| Crystal | Space group | Theory | Magnetization M [μ_B/atom] |
|---|---|---|---|
| CaFe2O4-type BaLa2O4 | - | hybrid DFT (HSE06) | 0.00 |
| KLiNiC2 | Cm | r2SCAN+rVV10 | 0.00 |
| Nb8Pd | Fmmm | DFT-PBEsol | 0.00 |
| CrO3 | P3121 | r2SCAN+rVV10 | 0.00 |
| CsPd6B2 | P-31m | DFT (r2SCAN) | 0.00 |
| chalcopyrite TlCuS2 | - | r2SCAN+rVV10 | 0.00 |
| Ba4Pt3Si | P-6m2 | DFT (r2SCAN) | 0.00 |
| NiAs-type MnSe | - | DFT (r2SCAN) | 0.00 |
| Sc2RuSi2 | C2/m | r2SCAN+rVV10 | 0.00 |
| Ni2P3S | P-1 | DFT (r2SCAN) | 0.00 |
| Ga3Si5P2 | Pmma | DFT-PBEsol | 0.00 |
| LiYNiSn | F-43m | r2SCAN+rVV10 | 0.00 |